Computed values

When K2Te (Fm-3m) is calculated with optB86b-vdW, the formation energy from the elements is -1.1 eV per atom.
When GdLiF4 (I41/a) is calculated with rev-vdW-DF2, the formation energy from the elements is -3.8 eV per atom.
We ran r2SCAN+rVV10 on Ti3SiC2 MAX phase and found that its formation energy from the elements is -1.0 eV per atom.
Measurements on NaBF4 (Cmcm) find a formation enthalpy of -1774 kJ/mol (single crystal, 298 K). We ran DFT-LDA on ferruccite (NaBF4) (Cmcm) and found that its formation energy from the elements is -3.2 eV per atom.
We ran PBE+D3 on Ba3Dy2P4S16 (Pbcn) and found that its formation energy from the elements is -1.3 eV per atom.
We ran HSEsol on bixbyite-type Tm2S3 and found that its formation energy from the elements is -2.3 eV per atom.
Experiment gives GaBr3 (phase not stated) a formation enthalpy of -386.6 kJ/mol (298 K). We ran vdW-DF-cx on GaBr3 (P21/c) and found that its formation energy from the elements is -0.8 eV per atom.
Experimentally, InI (Cmcm) has a formation enthalpy of -116.3 kJ/mol (298 K). When InI (Cmcm) is calculated with GGA-PBE, the formation energy from the elements is -0.5 eV per atom.